Simulation summary

We ran r2SCAN on an In atom (bonded to 5 O; to 6 O without the defect; 2.58 Å from the defect) at an O vacancy holding one H (charge -1; as H on metal; the missing O was bonded to 3 In and 1 Ga; nearest metals Ga at 1.9 Å, In at 2.6 Å, In at 2.7 Å, In at 3.1 Å and Ga at 3.2 Å) in low-density a-InGaZnO4 (ρ = 5.53 g/cm³) (remark: not checked against measurements; a learned potential made the glass; metals trap two of the electrons, and in HSE06 such forms are almost never as stable as charge +1; includes a lasting rearrangement of the glass; without the cell's charged background, about 0.2 eV higher per unit of positive charge; with the core hole its sign may differ) and found that its ΔEB(In 1s, initial state) with respect to the pristine-film In average is 0.11 eV and its initial-state contribution to the In 1s binding energy shift, referenced to the same atom with no defect present is 0.08 eV.